DFT results

Crystal	Symmetry	Theory	Remark	Energy of formation [eV per atom]
FeMo4Cr5	P4/mmm	SevenNet-l3i5 (machine-learned potential)	-	0.05
Ca2AuZn2	Immm	MS-B86bl	doubtful: it includes the strain energy of another functional's geometry	-0.45
MoSc2S	R-3m	MACE-MPA-0 (machine-learned potential)	-	-0.64
La4SiSbS2	Imma	DFT-r2SCAN	-	-1.79
Hg2ZnS3	Cc	DFT-r2SCAN	-	-0.45
Hf3S5Te	P3m1	TM	doubtful: it includes the strain energy of another functional's geometry	-1.53
Sr2Ag2SeTeF2	Cm	rev-vdW-DF2	doubtful: it includes the strain energy of another functional's geometry	-2.04
BiYBa4O8	Cmmm	DFT-PBEsol	-	-2.59
BaAs2F8	C2/m	DFT (LDA)	doubtful: it includes the strain energy of another functional's geometry	-2.74
GaPu	I4/mmm	SevenNet-0 (machine-learned potential)	doubtful	-0.18
AgPd3Sc2	P4mm	LAK	doubtful: it includes the strain energy of another functional's geometry	-0.60
calcium thiosilicate	P21/m	PET-OMat-S (machine-learned potential)	-	-1.50
Hf2CrIr2CuGa2	P-4m2	MACE-MPA-0 (machine-learned potential)	-	-0.51
SrZrSeO6	P312	DFT-r2SCAN	-	-2.31
PdCoRhV	Pmmm	DFT-PBEsol	doubtful	-0.22
Al2TeSe	P3m1	r2SCAN+rVV10	-	-0.59
InAlK2Sb2	Cm	DFT-HSE06	-	-0.42
InIr4Mg2Ge3	P-4m2	mBEEF	doubtful: it includes the strain energy of another functional's geometry	-0.32
InScO3	Pmn21	DFT-PBEsol	-	-2.45
Sn5Si4C	Imm2	OFR2	doubtful: it includes the strain energy of another functional's geometry	0.42
SnNiYLi	F-43m	DFT-PBEsol	-	-0.64
Mo2PbCaO8	I-4	RPA@r2SCAN	-	-2.23
SnSc4C2Se	P-6m2	RPA@r2SCAN	-	-1.08
CsCl-type RuV	-	PET-OMat-S (machine-learned potential)	-	-0.22
InIrCa2O6	C2/m	DFT (LDA)	doubtful: it includes the strain energy of another functional's geometry	-2.34
Ga2AuRhLa	P4/nmm	WC	doubtful: it includes the strain energy of another functional's geometry	-0.71
Os2BC3	Fmm2	DFT (LDA)	doubtful: it includes the strain energy of another functional's geometry	0.56
Al4AgNi	P3m1	PET-OMat-S (machine-learned potential)	-	-0.16
SnOsTaLi	F-43m	RPA@r2SCAN	doubtful: it includes the strain energy of another functional's geometry	-0.35
Bi2Mg4N	I4/mmm	PBEsol+D3(BJ)	doubtful: it includes the strain energy of another functional's geometry	-0.49
ZnMgO2	Pm	DFT (LDA)	doubtful: the cell isn't fully relaxed	-2.19
Zn2SbPO6	Cmcm	DFT-r2SCAN	-	-1.95